Simulation summary

N on O's site near the interface of amorphous HfO2 on amorphous In3GaZn2O8, 6.4 Å into the amorphous In3GaZn2O8 from interface 1, at a site bonded to 1 Ga + 2 In + 1 Zn by HSE06 (remark: one site in one model; the glass itself may hold the carrier; includes a wider rearrangement of the stack; not converged with the cell's size; its depth differs with its charge; this method missed its lab check; includes rebonding) -> mass-weighted displacement ΔQ between the charge states (+4/+2) 19.5 amu^½ Å
zinc oxide, S-Zn pair (S_{O}–Zn_{i}), in its lowest form at each charge by HSE06 (remark: not checked against measurements) -> relaxation volume (charge +2, Fermi level at the valence band top) 26.8 Å³, relaxation volume (charge +2, Fermi level at the conduction band bottom) 32.0 Å³, slope of the formation energy with tensile biaxial strain in the (001) plane (charge +2, Fermi level at the valence band top) -283 meV/%, slope of the formation energy with tensile strain under uniaxial stress along [100] (charge +2, Fermi level at the valence band top, minimum over orientations) -81 meV/%, slope of the formation energy with tensile strain under uniaxial stress along [100] (charge +2, Fermi level at the valence band top, maximum over orientations) -78 meV/%
TiTaN2 (space group I41/amd), O trapped at a vacancy of Ti, O next to 1 Ti and 2 Ta and 3 N by r2SCAN (remark: the real crystal is probably full of vacancies, unlike this ideal one; rough, from a coarse k-mesh) -> relaxation volume 4.7 Å³
amorphous SiO2 surface model (OH coverage = 4.1 nm⁻²), band of the O-H stretch of OH bonded to Hf (the higher in wavenumber of 2 such; one mode per cell) at the reacting site before the step O-H* + O-Hf(OH)3* → (O)2Hf(OH)2* + H2O (earlier: HfCl4 binds at O-H and loses Cl as HCl, then H2O replaces the grafted group's Cl with OH, releasing HCl (three times)), 1.5 nm² cell by r2SCAN+rVV10 (remark: one small patch, and a learned potential made the glass) -> mean length of the stretching bonds 0.953 Å, Cartesian force constant between the bond's two atoms (along the bond) 53.8 eV/Å²
alpha-Al2O3 (space group R-3c), Rh on Al's site, charge +1, spin 1/2, about C1 symmetry, nucleus: Al with 6 O at 1.82 to 2.05 Å, 2.7 Å from the atom with the most spin by HSE06 -> quadrupole coupling eQVzz/h of ²⁷Al 6.48 MHz, field-gradient asymmetry η 0.01, net spin on the atom (in its Voronoi cell) 0.001 electrons, net s spin on the atom (in its PAW sphere) 0.001 electrons, net d spin on the atom (in its PAW sphere) -0.001 electrons
cluster of 4 Ru atoms on the bare monoclinic WO3(001) surface, unreacted with the surface by PBEsol (remark: the same calculation in r2SCAN+rVV10 missed its lab check; the flat form isn't level) -> energy of the heaped or upright form less the flat-lying form 1.29 eV
a single Ni adatom at a close-packed step of Pt(100) by r2SCAN+rVV10 -> distance to the nearest Pt atom (at the step's foot) 2.45 Å, Bader charge (at the step's foot) 0.54 e, magnitude of its Hirshfeld spin moment (at the step's foot) 1.33 μB
C atom in an interstitial position near the boundary between nitrided SiO2 and 4H-SiC polar faces, 0.4 Å into the 4H-SiC from interface 1, the Si face, (0001), of 4H-SiC against nitrided SiO2, bonded to 4 Si at charge +2, bonded to 4 Si at charge -2 by TASK (remark: one site in one model; shallow levels aren't counted; the defect moves or rebonds away from this site; a charge may be bound only by the small cell; its depth differs with its charge) -> stable charge with the Fermi level at the VBM of 4H-SiC 2 e, stable charge with the Fermi level at the CBM of 4H-SiC -2 e
gas-phase adduct of RhCl(CO) with HF preceding oxidative addition to form RhHClF(CO), triplet by PW6B95-D3(BJ)//ωB97X-D3(BJ) (remark: not checked against measurements) -> enthalpy at 298 K relative to the separated reactants -43.0 kJ/mol
Ru(0001)-p(2×2)-O (θ = 1/4, hcp sites), Hf atom (bonded to O and 11 C, and to O of the surface) of intact adsorbed Hf(MeCp)2Me(OMe), coverage 0.57 per nm² by r2SCAN on r2SCAN+rVV10 geometries (remark: at best metastable, as a reacted form is lower) -> Bader charge of Hf (ground state) 2.23 e, Bader charge of Hf (with the core hole, counting its charge) 2.12 e, adsorbate's gain of Bader electrons with the core hole (which overstates the charge transfer) 0.55
bare Mo(110), band of the antisymmetric C-H stretch of CH3 bonded to C (mixed with the antisymmetric C-H stretch of CH2 bonded to C and Zn; the 2nd highest in wavenumber of 3 such; one mode per cell) at the reacting site after the step ZnEt2 → ZnEt* + Et*, 1.1 nm² cell by rev-vdW-DF2 (remark: the product may have lower forms) -> mean length of the stretching bonds 1.103 Å
protolytic elimination of HF from Ga(CH3O)2F + CH3OH to form Ga(CH3O)3 in the gas phase by PW6B95-D3(BJ)//ωB97X-D3(BJ) -> reaction enthalpy at 298 K 31.2 kJ/mol